{"formula": "reaction H₂O + Si(SiH₃)₃(SiH₂OH) → SiH₂(OH)₂ + SiH(SiH₃)₃ in aqueous solution", "case": "undissociated molecules at 1 mol/L in pure water, no explicit solvent", "xc": "ωB97M-V/C-PCM//B3LYP-D4", "remark": "checked against only a few measurements", "Gibbs energy of reaction at 25 °C [kJ/mol]": -108.3}
{"formula": "H atom loss from gaseous GaH₃ to form GaH₂", "xc": "r2SCAN-D4//ωB97X-D3(BJ)", "remark": "not checked against measurements", "bond dissociation energy at 0 K [eV]": 3.31}
{"formula": "N_O defect in amorphous InGaZnO₄ with a low mass density of 4.75 g cm⁻³", "case": "at an O site originally bonded to Ga at 1.86 Å, Ga at 1.89 Å, In at 2.23 Å", "xc": "HSE06", "remark": "a learned potential made the glass; not checked against measurements, and a related check on crystals missed; a single hole may be bound too weakly; one site in one model", "transition level below conduction band (0/-1) [eV]": 1.26, "transition level above valence band (0/-1) [eV]": 1.45}
{"formula": "gas-phase electron-impact dissociative ionization e + HfClBr₃ → HfClBr₂⁺ + Br + 2e", "xc": "B2GP-PLYP-D3(BJ)//ωB97X-D3(BJ)", "remark": "not checked against measurements", "thermochemical threshold energy at 0 K [eV]": 12.21}